Computed values

Within PBEsol+U+V, lithium vanadium oxide (Li4V3O7) (space group P1) (element: V) is found to have a mean U_LR of 6.00 eV, a metal–ligand Hubbard ⟨V⟩ (LR) of 1.09 eV and a d-orbital contribution to the valence band maximum from PBEsol+U+V of 47 %. Within PBEsol+U+V, Rb2NiMnCl6 (space group P4/mmm) (element: Ni) is found to have a mean U_LR of 6.84 eV, a metal–ligand Hubbard ⟨V⟩ (LR) of 0.41 eV and a d-orbital contribution to the valence band maximum from PBEsol+U+V of 3 %. Co2(PO4)F (space group I41/amd) (element: Co) was studied in PBEsol+U+V, where its mean U_LR equals 7.81 eV, its metal–ligand Hubbard ⟨V⟩ (LR) equals 1.07 eV and its d-orbital contribution to the valence band maximum from PBEsol+U+V equals 11 %. Within PBEsol+U+V, Ca3Fe2O5Cl2 (space group I4/mmm) (element: Fe) is found to have a mean U_LR of 6.41 eV, a metal–ligand Hubbard ⟨V⟩ (LR) of 1.21 eV and a d-orbital contribution to the valence band maximum from PBEsol+U+V of 15 %.